Calculated properties

Compound & Space group & Method & Remark & Calculated band gap E$_{g}$ [eV] \\
\hline
Ta2Os & I4/mmm & r²SCAN & - & 0.00 \\
Ga$_{3}$NiSr & I4mm, No. 107 & r²SCAN & - & 0.00 \\
Rb$_{26}$Si$_{6}$O$_{25}$ & P3, No. 143 & r²SCAN & - & 1.71 \\
HgBa$_{2}$O$_{2}$Cl$_{2}$ & Cmce, No. 64 & HSE & - & 3.54 \\
K$_{2}$MoO$_{4}$ (potassium orthomolybdate) & C2/m, No. 12 & G0W0 with spin-orbit coupling & - & 7.41 \\
Ba2NdCu3O6 & P4/mmm & r²SCAN & 4f levels left out & 0.00 \\
Be4TeO7 & F-43m & r²SCAN & - & 2.39 \\
CsLiWO4 & I-4 & DD-r²SCANH with spin-orbit coupling & - & 8.51 \\